Task: estimate the r2SCAN+rVV10 result for Cs2NaTlI4 (P2/m, #10).
Answer: density of states effective mass for electrons 0.66 m0, effective density of states in the conduction band at 300 K 1.4e+19 cm⁻³, energy of the next conduction band above the lowest one 0.59 eV, hole effective mass 1.7 m0, m*_DOS,h 2.7 m0 and valence-band effective DOS at 300 K 1.1e+20 cm⁻³

Q: What does DFT (r2SCAN) give for TaZn (P4/mmm)?
A: The volume-normalised absorption cross-section of a small spherical particle in water over 400–700 nm is 12 μm²/μm³ and the volume-normalised absorption cross-section of a small spherical particle in water over 700–1350 nm is 5.1 μm²/μm³.